Simulation summary

[LDA] trinickel boride (#62), under uniaxial strain of +2.4% in the [010] direction: density of states within about 0.4 eV of the Fermi energy = 0.872 states/eV per atom
[PBE] intermetallic CrSn2 (#70) (remark: not the ground state): density of states within about 0.4 eV of the Fermi energy = 0.882 states/eV per atom, spin polarization near the Fermi level = 23.76 %, highest spin moment of any atom = 1.378 μ_B
[r2SCAN] C5Ge3Sn8 (#6), at a pressure of 10 GPa: density of states within about 0.4 eV of the Fermi energy = 0.282 states/eV per atom
[r²SCAN+rVV10] CrOsO6 (P4/mbm): density of states within about 0.4 eV of the Fermi energy = 0.418 states/eV per atom
[PBEsol] BiSbTe4 (#12): density of states within about 0.4 eV of the Fermi energy = 0.522 states/eV per atom
[PBE] Pt3Pd5Ge8 (platinum palladium germanide) (#6): density of states within about 0.4 eV of the Fermi energy = 0.308 states/eV per atom
[PBE] PtNiSi2 (platinum nickel silicide) (#11), Pm ordering, 50% unlike pairs: density of states within about 0.4 eV of the Fermi energy = 0.321 states/eV per atom, ΔE vs. Pmc21 order = -5.395 meV atom⁻¹
[vdW-DF-C09] Ge5S4Se6 (#164), ε_biax = +3.6% in the (0001) plane, all other strains zero: density of states within about 0.4 eV of the Fermi energy = 0.287 states/eV per atom, energy difference ΔE with respect to the unstrained lattice = 25.74 meV atom⁻¹, average in-plane normal stress (+ tensile, − compressive) = 4.947 GPa
[LDA] CuAsTe (Pnma): density of states within about 0.4 eV of the Fermi energy = 0.210 states/eV per atom
[PBE+D3(BJ)] Mo3NbS4Se4 (#156): density of states within about 0.4 eV of the Fermi energy = 0.200 states/eV per atom
[PBE+D3(BJ)] S4Se4Sn3V (#164), under uniaxial strain of -2% in the [1-100] direction: density of states within about 0.4 eV of the Fermi energy = 0.247 states/eV per atom, spin polarization near the Fermi level = 63.95 %, highest spin moment of any atom = 1.246 μ_B, energy difference ΔE with respect to the unstrained lattice = 2.711 meV atom⁻¹, uniaxial stress (+ tensile, − compressive) = -1.987 GPa
[PBEsol] intermetallic TaNbCo4 (#166), FM: density of states within about 0.4 eV of the Fermi energy = 1.469 states/eV per atom, spin polarization near the Fermi level = -6.26 %, highest spin moment of any atom = 0.266 μ_B